Computed values

Task: estimate the r²SCAN+rVV10 result for Ba2P [P-3m1].
Answer: V/N 50.1 Å³ per atom

Task: estimate the hybrid DFT (HSE06) result for MnSbS2Br [C2/m, #12].
Answer: decrease in HSE06 Eg on switching to the FM configuration 0.33 eV and HSE06 electronic gap with all magnetic moments aligned parallel 1.93 eV

Task: estimate the DFT (PBE) result for Li4Rh2PbAs [I-42d].
Answer: V/N 14.8 Å³ per atom

Q: What does r²SCAN+U give for CaMnO2 (calcium manganese oxide) [C2/c, #15]?
A: The maximum local magnetic moment is 4.25 μ_B, the spontaneous magnetization is 0.00 T and the energy gain of the FM state over the most stable alternative spin configuration is -22 meV per magnetic atom.

Task: estimate the r²SCAN+rVV10 result for RbTl2SbF6 [P1, #1].
Answer: V/N 19.7 Å³ per atom

Task: estimate the DFT (r2SCAN) result for La2Ir5B4 (lanthanum iridium boride) [Fmmm, #69].
Answer: shear elastic modulus 120 GPa and elastic modulus 303 GPa

Task: estimate the DFT (r2SCAN) result for Rb2GeF6 [P63mc].
Answer: ΔHf -3.00 eV atom⁻¹

Q: What does rev-vdW-DF2 give for Hg4TeI2 [Fmm2, #42]?
A: The V/N is 34.5 Å³ per atom.